Computed values

Compound; Space group; Case; Method; Remark; Result
amorphous In-Ga oxide (In:Ga = 1:5); -; "O atom (bonded to 1 In and 2 Ga; 2.84 Å from the defect) at interstitial H (charge -1; as H on metal; nearest metals Ga at 1.5 Å, Ga at 2.6 Å, Ga at 2.7 Å, In at 2.8 Å and Ga at 3.1 Å)"; r²SCAN; "not checked against measurements; a learned potential made the glass; usually not the lowest form at this charge; includes a lasting rearrangement of the glass; without the cell's charged background, about 0.2 eV higher per unit of positive charge; with the core hole its sign may differ"; "O 1s BE shift (initial state only) vs. mean O BE of the defect-free film -0.22 eV; initial-state O 1s core-level binding energy shift relative to the same atom in the defect-free structure 0.24 eV"
Ge(100)-(2×1), with one SH and one H on each dimer, and every SH on the same side of the row; -; band of the S-H stretch of SH bonded to Ge and Hf (one mode per cell) at the reacting site after the step S-H* + HfCl4 → S-HfCl3* + HCl, 1.3 nm² cell; r²SCAN+rVV10; the product may have lower forms; "ω_harm 2635 cm^-1; anharmonic vibrational frequency in the Morse approximation 2527 cm^-1; ν̃_harm with H replaced by ²H 1892 cm^-1"
amorphous InGaZnO4 with 6.9 OH per nm²; -; "surface Ga atom (bonded to 3 O, and to O of the adsorbate; 0.9 Å below the adsorbate-free surface's top heavy atom) beside the adsorbed product of the step O-H* + O-AlMe(OiPr)* → (O)2Al(OiPr)* + CH4 (earlier: AlMe2(OiPr) monomer binds at O-H and loses Me as CH4), coverage 0.86 per nm²"; HSE06 ΔSCF on r²SCAN+rVV10 geometries; "its lab check passed, but had no case like this; one small patch, and a learned potential made the glass; the surface is metastable, as it has a lower form; its calibration, in a metal, may not carry over; the product may have lower forms"; Ga 2p3/2 core ionization energy (relative to the vacuum level of the surface with no adsorbate, calibrated using one experimental peak) 1122.88 eV
Al3Sc; Pm-3m; Ge on Al's site at the coherent twin boundary on (111), a mirror twin, relative to its site in the bulk; PBEsol on rescaled r²SCAN geometries (VASP); not checked against measurements; "site energy at 0.0 Å from the fault center with 8 Al and 4 Sc neighbors -0.078 eV; site energy at 2.3 Å from the fault center with 8 Al and 4 Sc neighbors 0.030 eV"
monoclinic ZrO2; -; O–Nb complex (O_i–Nb_Zr), charge -2, spin 1/2, about C1 symmetry, nucleus: Nb with 8 O at 2.04 to 2.39 Å, part of the defect and with the most spin; HSE06; -; "spin density integrated over the atom's Voronoi cell 0.778 electrons; atomic s spin population ρ_s (PAW sphere) 0.006 electrons; p-projected spin magnetization within the atom's PAW sphere 0.006 electrons; d-orbital spin population in the atom's PAW sphere 0.757 electrons"
monoclinic HfO2; P21/c; Cu–Ba complex (Cu_i–Ba_Hf), charge 0, spin 1/2, about C1 symmetry, nucleus: O with 1 Cu at 1.93 Å and 3 Hf at 2.11 to 2.22 Å, 1.93 Å from the atom with the most spin; HSE06; -; "smallest-magnitude principal value of the ¹⁷O hyperfine tensor -23.8 MHz; ¹⁷O principal hyperfine coupling constant (middle by magnitude) -24.0 MHz; ¹⁷O A-tensor eigenvalue of largest magnitude -74.0 MHz; core contribution to the ¹⁷O Fermi contact term 13.3 MHz"
first transition state in the aqueous cleavage of the Hf-O bond of Hf(OH)3-OAl(OH)2(H2O) (a cluster model of doped or mixed HfO2) by H3PO4; -; "3 further explicit waters, etchant at 1 mol/L, a path on which the metal first binds the new group; at this point: Hf-O forms"; B3LYP-D4/C-PCM; -; "internuclear distance of the scissile Hf–O bond to the leaving group 2.175 Å; abs(ν_imag) 93 cm^-1; length of the forming Hf–O bond 3.101 Å; angle θ between the incipient bond and the bond to the leaving group (LG) 78 °"
ordered Hf0.5Zr0.5O2; Pc; O–Si complex (O_i–Si_Hf), polar orthorhombic phase, Hf and Zr in alternate (001) planes, charge +1, spin 1/2, about C1 symmetry, nucleus: Hf with 7 O at 2.02 to 2.28 Å, 3.1 Å from the atom with the most spin; HSE06; "this charge is never the stable one; the isotropic part lacks core polarization"; "A_iso(¹⁷⁷Hf) 13.3 MHz; ¹⁷⁷Hf anisotropic hyperfine parameter b (A∥ = a + 2b) 4.53 MHz"
F migration toward the Si-terminated (110) face of Mo3Si from below; -; θ_F = 10.3 nm⁻² (7 atoms/cell), least-bound atom, IS: lowest minimum at depth 2.15–4.3 Å, FS: lowest subsurface minimum at depth ≤ 2.15 Å, rest of the adlayer still adsorbed; RPBE + harmonic transition-state theory on rescaled rev-vdW-DF2 geometries and vibrations; not checked against measurements; "log₁₀(k/s⁻¹) at 200 °C 10.4; log₁₀(k/s⁻¹) at 300 °C 10.8; log₁₀(k/s⁻¹) at 400 °C 11.2"
the reaction Ru(C2H5)Cp(CO)2* → Ru(cyclo[CCHCHCHCH])(C2H5)(CO)2* + H* on Ru(10-15) precovered with 11.8 H per nm²; -; 1.69 nm² cell; RPBE//rev-vdW-DF2; "only an estimate, as no saddle converged; the reactant is unbound in this method, so this means little"; activation energy from the adsorbed reactant 0.72 eV
zinc-blende CdTe; F-43m; substitutional Ir on the Cd site (IrCd); r²SCAN+rVV10 with HSE06 band edges; a charge may not be stable; "no-phonon line energy for electron trapping by the defect in charge state +2 1.29 eV; Franck–Condon shift for electron capture at charge +2 0.25 eV; mean phonon energy ħω for electron capture at q = +2 12 meV; S (Huang–Rhys, lower bound) for e⁻ capture at q = +2 20.7; classical NMP barrier (e⁻ capture, initial charge state +2) 1.09 eV; emission FWHM at 300 K for electron capture in charge state +2 0.27 eV"
TaN; P-62m; B trapped at a vacancy of N, B next to 5 Ta; r²SCAN; -; "shortest B-Ta interatomic distance 2.13 Å; distance from B to the nearest ideal N lattice site (vacant) 0.02 Å"
wurtzite GaN; P63mc; Fe on Ga's site next to a vacancy of Ga, net spin 5 μB at charge -1 and 6 μB at charge -2; HSE06; "may be a broken-symmetry spin state; the spin is unsure; such barriers missed their lab check, and real ones can be far lower"; Marcus barrier for valence-band hole capture by the -2 charge state 0.97 eV
reaction MoCl4(g) + 2 SiH3Cl(g) → MoSi2(s) + 6 HCl(g); -; -; CCSD(T) with measured sublimation enthalpies and rev-vdW-DF2's formation energy of the solid; -; ΔH_298K for the reaction -1.13 eV
Y–O bond cleavage in Y(OH)2(H2O)-OY(OH)2(H2O) (a cluster model of Y2O3) by F⁻ in aqueous solution; -; microsolvated by 3 extra waters, 1 mol/L etchant, metal binds the entering ligand first; PBE0-D3(BJ)/SMD//B3LYP-D4; "this method missed its lab check; in ωB97M-V/SMD it lies below a neighboring minimum, so is no barrier from that side; includes the metal's uptake of water; the metal may hold too few waters; forms with a further bridge, which can be much lower, were left out"; Gibbs energy of the Y–O cleavage/H-transfer transition state TS2 at 25 °C relative to the reactants at infinite separation -32.2 kJ mol⁻¹
VO(OH)2-OVO(OH)2 cluster model of V2O5 at the fourth transition state of its aqueous V-O bond cleavage by HF2⁻; -; "3 further explicit waters, etchant at 1 mol/L, a path on which the metal first binds the new group; at this point: V-O breaks"; B3LYP-D4/C-PCM; -; "internuclear distance of the scissile V–O bond to the leaving group 2.504 Å; abs(ν_imag) 105 cm^-1"